Formula	Symmetry	Case	Functional	Remark	Result
monoclinic In1 O8 Sc3 Zn2	Cm, no. 8	neutral Zn vacancy (V_Zn) (site 1 of 2), 28-atom cell	PBE	-	total spin moment ms of the cell 2 μ_B; largest atomic spin magnetic moment 0.572 μ_B
rhombohedral Co3 Ir1 Si4	R3, no. 146	Ga-for-Si substitution (Ga_Si) (next to 6 Co, 1 Ir and 6 Si), 1 in 16	r2SCAN	doubtful: the moment doesn't fit the electron count, so bands are partly filled on this k-mesh	total spin moment ms of the cell 1.373 μ_B; largest atomic spin magnetic moment 0.322 μ_B
orthorhombic B1 F4 Rb1	Cmcm, no. 63	neutral F vacancy (V_F) (site 2 of 2), 36-atom cell	PBE	-	total spin moment ms of the cell 1 μ_B; largest atomic spin magnetic moment 0.303 μ_B
Ga2CS	Cm	Cd substituting for Ga (3-fold site), under +3.6% of biaxial strain in the (10-10) plane (on the ordered crystal's own axes), 1 in 16	BLYP+U	doubtful: the moment doesn't fit the electron count, so bands are partly filled on this k-mesh	total spin moment ms of the cell 0.777 μ_B; largest atomic spin magnetic moment 0.117 μ_B
trigonal H3 Li2 Rb1	P-3m1, no. 164	Mg-for-Li substitution (Mg_Li), 1 in 8	PBE	doubtful	total spin moment ms of the cell 0.218 μ_B; largest atomic spin magnetic moment 0.009 μ_B
cubic SrTiO3	Pm-3m	neutral O interstitial, 40-atom cell	r2SCAN	-	total spin moment ms of the cell 2 μ_B; largest atomic spin magnetic moment 1.184 μ_B
monoclinic Ge1 N4 Si2	Cc, no. 9	neutral N vacancy (V_N) (site 4 of 4), 28-atom cell	PBEsol	-	total spin moment ms of the cell 1 μ_B; largest atomic spin magnetic moment 0.193 μ_B
trigonal Al2 In1 N6 Sc3	P3m1, no. 156	neutral Sc vacancy (V_Sc) (site 3 of 3), 48-atom cell	PBEsol	doubtful	total spin moment ms of the cell 0.941 μ_B
rhombohedral Ge1 Mg2 O6 Sn1	R3, no. 146	Ga-for-Ge substitution (Ga_Ge), 1 in 4	PBE	-	total spin moment ms of the cell 0.982 μ_B; largest atomic spin magnetic moment 0.099 μ_B
tetragonal Ca1 S1	I4/mmm, no. 139	neutral H interstitial (H_i), under -1.5% of biaxial strain in the (001) plane, 32-atom cell	LDA	-	total spin moment ms of the cell 1 μ_B; largest atomic spin magnetic moment 0.263 μ_B
monoclinic Mg1 O3 Sn2	P21/m, no. 11	Au-for-Mg substitution (Au_Mg), 1 in 4	PBE	-	total spin moment ms of the cell 1 μ_B; largest atomic spin magnetic moment 0.452 μ_B
monoclinic Fe1 Ga7 Se8	Cm, no. 8	far pair	optB88-vdW	doubtful: the moment doesn't fit the electron count, so bands are partly filled on this k-mesh	total spin moment ms of the cell 7.556 μ_B; largest atomic spin magnetic moment 3.143 μ_B
GeSnSi4N8	P1	Al substituting for Si (site 4 of 4), 1 in 8	RPBE	-	total spin moment ms of the cell 0.999 μ_B; largest atomic spin magnetic moment 0.148 μ_B
In2Ga2PAs3	R3m	Hg substituting for In (next to 3 As and 1 P), 1 in 8	r2SCAN	doubtful: the moment doesn't fit the electron count, so bands are partly filled on this k-mesh	total spin moment ms of the cell 0.556 μ_B; largest atomic spin magnetic moment 0.068 μ_B
monoclinic Bi2 O8 Ti1 W1	C2, no. 5	N-for-O substitution (N_O) (site 4 of 4), 6.25% N	vdW-DF	-	total spin moment ms of the cell 1 μ_B; largest atomic spin magnetic moment 0.751 μ_B
AlN	Fm-3m	C substituting for N, 1 in 27	PBE	doubtful: the moment doesn't fit the electron count, so bands are partly filled on this k-mesh	total spin moment ms of the cell 0.793 μ_B; largest atomic spin magnetic moment 0.201 μ_B